Computed values

When a Sn-on-Ga substitution complexed with a Li-on-Ga substitution (Sn_Ga–Li_Ga) in hexagonal gallium mononitride (in its lowest form at each charge) is calculated with HSE06 (remark: not checked against measurements), the E_f(strained) − E_f(unstrained) for q = -1 at EF = E_VBM, hydrostatic ΔV/V0 = -1.5% is 125 meV, the E_f(strained) − E_f(unstrained) for q = -1 at EF = E_VBM, hydrostatic ΔV/V0 = +1.5% is -130 meV, the change in defect formation energy at -2% biaxial strain in the (001) plane for charge state -1, with the Fermi level at the VBM is 228 meV, the change in defect formation energy at +2% biaxial strain in the (001) plane for charge state -1, with the Fermi level at the VBM is -429 meV, the formation enthalpy change of the defect in charge state -1 with uniaxial loading along [100] to -1% strain, preferred orientation, Fermi energy at the valence-band edge is 2 meV and the formation enthalpy change of the defect in charge state -1 with uniaxial loading along [100] to +1% strain, preferred orientation, Fermi energy at the valence-band edge is -85 meV. When B on Al's site next to Sc on Al's site in wurtzite AlN (space group P63mc) (in its lowest form at each charge) is calculated with HSE06 (remark: not checked against measurements), the E_f(strained) − E_f(unstrained) for q = -1 at EF = E_VBM, hydrostatic ΔV/V0 = -1.5% is -32 meV, the E_f(strained) − E_f(unstrained) for q = -1 at EF = E_VBM, hydrostatic ΔV/V0 = +1.5% is 26 meV, the change in defect formation energy at -2% biaxial strain in the (001) plane for charge state -1, with the Fermi level at the VBM is 241 meV, the change in defect formation energy at +2% biaxial strain in the (001) plane for charge state -1, with the Fermi level at the VBM is -323 meV, the formation enthalpy change of the defect in charge state -1 with uniaxial loading along [100] to -1% strain, preferred orientation, Fermi energy at the valence-band edge is 31 meV and the formation enthalpy change of the defect in charge state -1 with uniaxial loading along [100] to +1% strain, preferred orientation, Fermi energy at the valence-band edge is -82 meV. We ran HSE06 on an Al vacancy complexed with a Si-on-Al substitution (V_Al–Si_Al) in rhombohedral lanthanum aluminium oxide (space group R-3c) (in its lowest form at each charge) (remark: rough, as the host's stress is far from linear; not checked against measurements) and found that its E_f(strained) − E_f(unstrained) for q = -2 at EF = E_VBM, hydrostatic ΔV/V0 = -1.5% is 65 meV, its E_f(strained) − E_f(unstrained) for q = -2 at EF = E_VBM, hydrostatic ΔV/V0 = +1.5% is -80 meV, its change in defect formation energy at +2% biaxial strain in the (001) plane for charge state -2, with the Fermi level at the VBM is -414 meV, its formation enthalpy change of the defect in charge state -2 with uniaxial loading along [100] to -1% strain, preferred orientation, Fermi energy at the valence-band edge is -157 meV and its formation enthalpy change of the defect in charge state -2 with uniaxial loading along [100] to +1% strain, preferred orientation, Fermi energy at the valence-band edge is -92 meV. When an O vacancy complexed with a W-on-Hf substitution (V_O–W_Hf) in hafnium zirconate (HfZrO4) (space group Pc) (an ordered alloy, in its lowest form at each charge) is calculated with HSE06 (remark: not checked against measurements), the E_f(strained) − E_f(unstrained) for q = +4 at EF = E_VBM, hydrostatic ΔV/V0 = -1.5% is 16 meV, the E_f(strained) − E_f(unstrained) for q = +4 at EF = E_VBM, hydrostatic ΔV/V0 = +1.5% is -45 meV, the change in defect formation energy at -2% biaxial strain in the (001) plane for charge state +4, with the Fermi level at the VBM is 180 meV, the change in defect formation energy at +2% biaxial strain in the (001) plane for charge state +4, with the Fermi level at the VBM is -310 meV, the ΔE^f (q = +4, EF = Ev, σ ∥ [100], ε = -1%) is 100 meV and the ΔE^f (q = +4, EF = Ev, σ ∥ [100], ε = +1%) is -113 meV. When a N-on-O substitution complexed with a Li-on-Zn substitution (N_O–Li_Zn) in wurtzite zinc monoxide (in its lowest form at each charge) is calculated with HSE06 (remark: not checked against measurements), the E_f(strained) − E_f(unstrained) for q = -1 at EF = E_VBM, hydrostatic ΔV/V0 = -1.5% is -13 meV, the E_f(strained) − E_f(unstrained) for q = -1 at EF = E_VBM, hydrostatic ΔV/V0 = +1.5% is 3 meV, the change in defect formation energy at -2% biaxial strain in the (001) plane for charge state -1, with the Fermi level at the VBM is 12 meV, the change in defect formation energy at +2% biaxial strain in the (001) plane for charge state -1, with the Fermi level at the VBM is -20 meV, the ΔE^f (q = -1, EF = Ev, σ ∥ [100], ε = -1%) is -15 meV and the ΔE^f (q = -1, EF = Ev, σ ∥ [100], ε = +1%) is -19 meV. We ran HSE06 on Be on Al's site next to a vacancy of As in zinc-blende AlAs (space group F-43m) (in its lowest form at each charge) (remark: not checked against measurements) and found that its E_f(strained) − E_f(unstrained) for q = -1 at EF = E_VBM, hydrostatic ΔV/V0 = -1.5% is -194 meV, its E_f(strained) − E_f(unstrained) for q = -1 at EF = E_VBM, hydrostatic ΔV/V0 = +1.5% is 173 meV, its formation energy shift for q = -1 at EF = EV under +2% in-plane biaxial strain on (001), energetically preferred orientation is 7 meV and its formation enthalpy change of the defect in charge state -1 with uniaxial loading along [110] to +1% strain, preferred orientation, Fermi energy at the valence-band edge is -17 meV. We ran HSE06 on a native O interstitial complexed with a Hf-on-Y substitution (O_i–Hf_Y) in cubic yttrium sesquioxide (space group Ia-3) (in its lowest form at each charge) (remark: the supercell may bias an open shell's anisotropy; unreliable, as a carrier is only weakly bound; not checked against measurements) and found that its E_f(strained) − E_f(unstrained) for q = -2 at EF = E_VBM, hydrostatic ΔV/V0 = -1.5% is 57 meV, its E_f(strained) − E_f(unstrained) for q = -2 at EF = E_VBM, hydrostatic ΔV/V0 = +1.5% is -57 meV, its formation energy shift for q = -2 at EF = EV under -2% in-plane biaxial strain on (001), energetically preferred orientation is 47 meV, its formation energy shift for q = -2 at EF = EV under +2% in-plane biaxial strain on (001), energetically preferred orientation is -151 meV, its formation enthalpy change of the defect in charge state -2 with uniaxial loading along [110] to -1% strain, preferred orientation, Fermi energy at the valence-band edge is -12 meV and its formation enthalpy change of the defect in charge state -2 with uniaxial loading along [110] to +1% strain, preferred orientation, Fermi energy at the valence-band edge is -51 meV. We ran HSE06 on the As–vacancy pair (V_Ge–As_Ge) in diamond-cubic germanium (in its lowest form at each charge) and found that its formation energy relative to the unstrained crystal at -1.5% hydrostatic volume strain, defect charge 0 is -126 meV, its formation energy relative to the unstrained crystal at +1.5% hydrostatic volume strain, defect charge 0 is 103 meV, its change in defect formation energy at -2% biaxial strain in the (001) plane, most favorable orientation, charge state 0 is -448 meV, its change in defect formation energy at +2% biaxial strain in the (001) plane, most favorable orientation, charge state 0 is 56 meV, its formation enthalpy change of the defect in charge state 0 with uniaxial loading along [110] to -1% strain, preferred orientation is -180 meV and its formation enthalpy change of the defect in charge state 0 with uniaxial loading along [110] to +1% strain, preferred orientation is -9 meV. We ran HSE06 on a substitutional S atom complexed with a substitutional Ga atom (S_Si–Ga_Si) in diamond cubic elemental silicon (in its lowest form at each charge) and found that its formation energy relative to the unstrained crystal at -1.5% hydrostatic volume strain, defect charge 0 is 16 meV, its formation energy relative to the unstrained crystal at +1.5% hydrostatic volume strain, defect charge 0 is -20 meV, its change in defect formation energy at -2% biaxial strain in the (001) plane, most favorable orientation, charge state 0 is -26 meV, its change in defect formation energy at +2% biaxial strain in the (001) plane, most favorable orientation, charge state 0 is -91 meV, its formation enthalpy change of the defect in charge state 0 with uniaxial loading along [110] to -1% strain, preferred orientation is -10 meV and its formation enthalpy change of the defect in charge state 0 with uniaxial loading along [110] to +1% strain, preferred orientation is -35 meV. When an interstitial H atom complexed with a Ca-on-Al substitution (H_i–Ca_Al) in α-aluminum(III) oxide (in its lowest form at each charge) is calculated with HSE06 (remark: the supercell may bias an open shell's anisotropy; not checked against measurements), the E_f(strained) − E_f(unstrained) for q = +2 at EF = E_VBM, hydrostatic ΔV/V0 = -1.5% is 409 meV, the E_f(strained) − E_f(unstrained) for q = +2 at EF = E_VBM, hydrostatic ΔV/V0 = +1.5% is -407 meV, the change in defect formation energy at -2% biaxial strain in the (001) plane for charge state +2, with the Fermi level at the VBM is 869 meV, the change in defect formation energy at +2% biaxial strain in the (001) plane for charge state +2, with the Fermi level at the VBM is -484 meV, the formation enthalpy change of the defect in charge state +2 with uniaxial loading along [100] to -1% strain, preferred orientation, Fermi energy at the valence-band edge is 92 meV and the formation enthalpy change of the defect in charge state +2 with uniaxial loading along [100] to +1% strain, preferred orientation, Fermi energy at the valence-band edge is -120 meV. When Te on P's site next to a vacancy of Ga in zinc-blende GaP (space group F-43m) (in its lowest form at each charge) is calculated with HSE06 (remark: not checked against measurements), the E_f(strained) − E_f(unstrained) for q = -1 at EF = E_VBM, hydrostatic ΔV/V0 = -1.5% is 0 meV, the E_f(strained) − E_f(unstrained) for q = -1 at EF = E_VBM, hydrostatic ΔV/V0 = +1.5% is -16 meV, the formation energy shift for q = -1 at EF = EV under +2% in-plane biaxial strain on (001), energetically preferred orientation is -200 meV, the formation enthalpy change of the defect in charge state -1 with uniaxial loading along [110] to -1% strain, preferred orientation, Fermi energy at the valence-band edge is -95 meV and the formation enthalpy change of the defect in charge state -1 with uniaxial loading along [110] to +1% strain, preferred orientation, Fermi energy at the valence-band edge is -72 meV. When a B vacancy complexed with a S-on-N substitution (V_B–S_N) in c-boron nitride (in its lowest form at each charge) is calculated with HSE06 (remark: not checked against measurements), the E_f(strained) − E_f(unstrained) for q = -2 at EF = E_VBM, hydrostatic ΔV/V0 = -1.5% is 337 meV, the E_f(strained) − E_f(unstrained) for q = -2 at EF = E_VBM, hydrostatic ΔV/V0 = +1.5% is -340 meV, the formation energy shift for q = -2 at EF = EV under -2% in-plane biaxial strain on (001), energetically preferred orientation is 459 meV, the formation energy shift for q = -2 at EF = EV under +2% in-plane biaxial strain on (001), energetically preferred orientation is -1100 meV, the formation enthalpy change of the defect in charge state -2 with uniaxial loading along [110] to -1% strain, preferred orientation, Fermi energy at the valence-band edge is 13 meV and the formation enthalpy change of the defect in charge state -2 with uniaxial loading along [110] to +1% strain, preferred orientation, Fermi energy at the valence-band edge is -332 meV.